Calculated properties

Within MACE-MPA-0 (machine-learned potential), Cu2TlAlSe4 in Fmm2 is found to have a volume of 24 A^3/atom.
Ti6Fe2Co3Ir in I4mm ((110) in-plane biaxial strain of -3%) was studied in r2SCAN meta-GGA, where its theoretical Eg equals 0.0 eV.
Within PBEsol+D3, AgCuS (silver copper sulfide) in Cmcm ((001) in-plane biaxial strain of -2%) (remark: doubtful: it relaxed to a cell whose proportions differ from the given one's by over 8%; without LO-TO splitting) is found to have a highest Γ-point phonon frequency of 377 cm^-1.
Within r2SCAN meta-GGA, Mn3Pt2Fe3 in R-3m (under 3 GPa) (remark: not the ground state) is found to have a magnetization M of 2.6 μ_B/atom.
Within HSEsol, PbCdSnTe3 in P3m1 (+2.4% biaxial strain in the (0001) plane) is found to have a theoretical min. direct gap of 0.832 eV.
Within CHGNet 0.3.0 (machine-learned potential), PuCoC2 in Amm2 ((001) in-plane biaxial strain of +0.75%) is found to have a strain energy per atom of 0.606 meV atom⁻¹ and an average in-plane normal stress (+ tensile, − compressive) of 1.197 GPa.
Within SCAN+rVV10, Sr2Ta2O7 (strontium pyrotantalate) in C2/m is found to have an electron effective mass of 0.55 m_0.
Within PET-MAD-S 1.6 (machine-learned potential), V2CSb in P6_3/mmc is found to have a volume of 13 A^3/atom.
ordered Si0.5Ge0.5 in P3m1 was studied in GGA-PBEsol, where its electron effective mass equals 0.27 m_0.
Ba4Ni in Pm-3m was studied in PBEsol+DMFT, where its max. long-lived d moment (PM state) equals 0.007 μ_B, its max. d-shell μ_inst equals 0.823 μ_B and its ratio of the quasiparticle effective mass to the band mass equals 1.012.
MgTa4InC2 in P-6m2 was studied in PET-OMat-S (machine-learned potential), where its compression modulus equals 140 GPa.
V10NbW in C2/m (C2/m-ordered) was studied in r2SCAN meta-GGA, where its volume equals 14 A^3/atom.
Within HSE06 hybrid DFT, CuIn3Sb2Te2 in P-4m2 is found to have a theoretical min. direct gap of 0.483 eV.
Within SevenNet-l3i5 (machine-learned potential), Sc2Al3SiGe in P-1 (P-1 ordered phase, 100% dissimilar pairs) is found to have a compression modulus of 86 GPa.
LiAlC4N4 in P-43m was studied in WC, where its GH equals 2.88 GPa, its Young's modulus E in the Hill approximation equals 8.33 GPa, its elastic tensor component C11 equals 27.16 GPa, its elastic tensor component C12 equals 24.19 GPa and its elastic tensor component C44 equals 4.48 GPa.
Within rev-vdW-DF2, SnC2N2Se2 in P-1 is found to have a volume of 21 A^3/atom.
MgAg2TiSe4 in I-4 was studied in HSE12s, where its lowest zone-center optical phonon frequency (negative if imaginary) equals 32.23 cm^-1.
Within PET-OMAD-S (machine-learned potential), AgBiTe2 (silver bismuth telluride) in R-3m (initially R-3m) is found to have an E − E(R3m) of -178.6 meV atom⁻¹.
Within r2SCAN+D3(BJ), Sb3AsS3 in R-3m (remark: doubtful: the reference from which the result counts may be unsound) is found to have a formation energy from the elements of -0.2 eV atom⁻¹.
Within PET-OMat-S (machine-learned potential), Sc4Ru3Pd in Cmmm is found to have a lowest zone-center optical phonon frequency (negative if imaginary) of 117.6 cm^-1.
Within MACE-MPA-0 (machine-learned potential), Ba2PtNiSb2 in P-6m2 is found to have a volume of 29 A^3/atom.
C2H6Hg in P2_1/c (under 1 GPa) was studied in HSE06+D3, where its volume equals 10 A^3/atom.
NiPt5Zn4 in P4/mmm was studied in GGA-PBEsol, where its density equals 15.63 g/cm³, its avg. NN distance rNN equals 2.634 angstrom, its cell length a equals 2.812 angstrom, its c lattice constant equals 17.41 angstrom and its average of the 12 shortest interatomic distances from the Ni site equals 2.667 angstrom.
AgBiSb2Te4 in Cmmm was studied in GGA-PBEsol, where its volume equals 29 A^3/atom.